Simulation summary

## Co2SiGe in P2_1
AM05 results
remark: doubtful: it includes the strain energy of another functional's geometry
formation energy: -0.54 eV atom⁻¹